DFT results

When charge-compensated Er-doped tetragonal ZrO<sub>2</sub> (P42/nmc) with Er on 6.25% of cation sites and vacancies on 1.56% of O sites (film constrained in plane to the (111) net of the polar phase, biaxially strained by +2%, own lowest-energy orientation, alloy modeled by one Zr<sub>30</sub>Er<sub>2</sub>O<sub>63</sub> SQS) is calculated with r2SCAN+rVV10 (remark: the tetragonal cell is distorted, and is tetragonal only on average), the Z*(Er), mean is 3.97 e, the Z*(Zr), mean is 5.35 e and the Z*(O), mean is -2.67 e.